Crystal	Space group	Functional	Remark	Mass density [g/cm3]	lab value
Ca12P6N	R-3, no. 148	r2SCAN+rVV10	-	2.24	-
YbIr3B2	P6/mmm, no. 191	r2SCAN	-	16.1	-
SrAu6Si	R-3m, no. 166	r2SCAN	-	12.5	-
NiMn3Cr8S16	R3m, no. 160	r2SCAN	-	3.77	-
HfTa2Sn	P21/m	r2SCAN	-	13.6	-
Ta3Te2Se4	P-6m2, no. 187	r2SCAN+rVV10	-	8.33	-
Mg3NiPt12	P4/mmm, no. 123	r2SCAN	-	17.2	-
CuNi2F6	C2/m, no. 12	r2SCAN+U	-	4.81	-
NiCu3	Fm-3m, no. 225	r2SCAN	elastically unstable	9.27	-
Ca4NiAu	C2/c	r2SCAN	-	4.04	-
Sn2OF2	P21/m, no. 11	r2SCAN+rVV10	elastically unstable	5.54	Sn2OF2 (C2/m): density = 5.11 g/cm³ (single crystal, measured density)
Ti4Mn3Co	Pmmm	r2SCAN	-	6.28	-
Ni4Pt3	R3, no. 146	r2SCAN	-	15.1	-
stephanite (Ag5SbS4)	-	r2SCAN	-	6.17	density = 6.26 g/cm³ (stephanite)
Sr2VN3	C2/c, no. 15	r2SCAN	-	4.62	-
Ag2PdF7	C2/c, no. 15	r2SCAN	-	4.95	-
LaY2Pt2	P4/mbm, no. 127	r2SCAN	elastically unstable	9.52	-
SrCaMnTiO6	Pma2, no. 28	r2SCAN+U	-	4.86	-
V3Cr2Ga2	C2/m, no. 12	r2SCAN	-	6.91	-
YIr3	R-3m	r2SCAN	-	15.7	-
YZnInS3	Cmcm, no. 63	r2SCAN	-	4.12	-
LaMg2Co9	R-3m, no. 166	r2SCAN	-	7.17	-
Sr2Pt3AgBi4	P-4m2, no. 115	r2SCAN+rVV10	-	11	-
La2Cu2O5	Ima2, no. 46	r2SCAN	-	6.81	-